| Compound | Space group | System | experiment | Functional | Remark | Result |
|---|---|---|---|---|---|---|
| Li2BaSiSSe3 | Cm | Br substituting for Se (site 1 of 2), 1 in 12 | - | DFT (r2SCAN) | - | substitutional energy 1.01 eV |
| ferrous pyrophosphate | C2/m, monoclinic | Sb substituting for P, 1 out of 6 | - | hybrid DFT (HSE06) | doubtful: it includes the strain energy of another functional's geometry | substitutional energy 5.99 eV |
| Sr8RhAu2 | C2/m | - | - | DFT (PBEsol) | - | density of electronic states g(E) within roughly 0.4 eV on either side of the Fermi level 0.698 states/eV per atom; Hill shear modulus 6.68 GPa; Hill-averaged Young's modulus 18.28 GPa; Poisson's ratio from the Hill-averaged bulk and shear moduli 0.368; aggregate compressional wave velocity VP 2.640 km/s; isotropic aggregate VS 1.205 km/s |
| (110)-oriented Ba₂Ca₃Ag₂ surface | C2/m, monoclinic | 8.4 Å thin film | - | DFT (PBEsol) | - | workfunction 2.62 eV |
| Sr₃Sn₂GeF₁₈ | Immm, orthorhombic | - | - | hybrid DFT (HSE06) | - | E_f -3.21 eV atom⁻¹ |
| Mg₄Zn₃O₇ | R3m, rhombohedral | - | - | DFT (PBEsol) | - | E_f -2.21 eV atom⁻¹ |
| CoNiCuAl | F-43m, cubic | Ge substituting for Al, 1 out of 8 | - | DFT (r2SCAN) | - | substitutional energy 0.34 eV |
| tungsten diarsenide | C2/m, monoclinic | - | - | hybrid DFT (HSE06) | - | density of electronic states g(E) within roughly 0.2 eV on either side of the Fermi level 0.266 states/eV per atom |
| Co₂S₂₅ | P1, triclinic | small pair separation | - | DD-PBE0 | - | calculated largest energy gap near the Fermi level 1.082 eV; calculated occupied-unoccupied gap 1.082 eV; net spin magnetisation per cell 2 μ_B; largest local spin magnetic moment μ_spin 1.802 μ_B |
| (100)-oriented Au₂Zn₃ surface | Fdd2, orthorhombic | 4.6 Å thin film | - | AM05 | - | workfunction 4.52 eV |
| Fe₉PtNi₂ | P4/mmm, tetragonal | neutral Fe monovacancy (next to 4 Fe and 4 Ni), 24-atom host supercell | - | DFT (PBEsol) | - | average nearest-neighbor outward relaxation at the defect site -0.072 Å; maximum change in position of a host atom 0.091 Å |
| Mg2Pt | I4/mcm | (101) surface, 18.9 Å film | - | HSE12s | - | calculated bandgap 0.00 eV |
| (110)-oriented RhPd₈ surface | I4/mmm, tetragonal | 11.6 Å thin film | - | hybrid DFT (HSE06) | doubtful: it includes the strain energy of another functional's geometry | E_surf 1.44 J/m² |
| KMg₄Sb₃ | P4/mmm, tetragonal | Ag substituting for Mg, 1 out of 16 | - | hybrid DFT (HSE06) | doubtful | net spin magnetisation per cell 1 μ_B |
| Sc4GeO8 | C2/m | (100) surface, 15.1 Å film | - | DFT (r2SCAN) | - | calculated smallest direct gap 3.768 eV |
| (11-20)-oriented Ti₂Co₃Al₂ surface | R3m, rhombohedral | 6.9 Å thin film | - | DFT (PBEsol) | doubtful: the cells may differ in a second way, such as a distortion that only some of them made, so their differences needn't come from the stated change | workfunction 3.69 eV |
| Ta₂Mn₃Ge | R-3m, rhombohedral | - | - | PBEsol+DMFT | - | maximum PM-phase persistent d-shell moment 1.187 μ_B; maximum instantaneous local moment of a d shell 2.290 μ_B |
| Ba₃HfTi₂O₉ | Amm2, orthorhombic | - | - | MACE-MPA-0+D3(BJ) (machine-learned potential) | - | Hill shear modulus 84.95 GPa; Hill-averaged Young's modulus 209.4 GPa; Poisson's ratio from the Hill-averaged bulk and shear moduli 0.232 |
| PdNi₃Se₆ | R3, rhombohedral | neutral Pd self-interstitial, 30-atom host supercell | - | DFT (r2SCAN) | - | maximum change in position of a host atom 0.201 Å |
| CoGa₅ | I4/mcm, tetragonal | Al substituting for Ga (2-fold site), 1 out of 20 | - | DFT (LDA) | - | density of electronic states g(E) within roughly 0.4 eV on either side of the Fermi level 0.363 states/eV per atom |
| Mg₂Cd₄S₃Se₃ | P3m1, trigonal | neutral Se self-interstitial, 36 atoms per supercell, pure elements as reference | - | hybrid DFT (HSE06) | - | formation energy 1.60 eV |
| (010)-oriented Y₆AuSe₅ surface | C2/m, monoclinic | 6.1 Å thin film | - | vdW-DF-C09 | doubtful: it includes the strain energy of another functional's geometry | E_surf 1.24 J/m² |
| (100)-oriented ordered Ga₀.₂Al₀.₈Sb surface | I-4m2, tetragonal | 8.7 Å thin film | Ga0.2Al0.8Sb (alloy, F-43m): band gap 1.49 eV (300 K, cast ingot, p-type 8.6e17 to 2.8e18 cm-3, optical) | HSE03 | - | calculated smallest direct gap 1.389 eV |
| LiSb3O4Cl2 | Amm2 | (110) surface, 3.7 Å film | - | r2SCAN+rVV10 | - | ionisation energy 5.85 eV |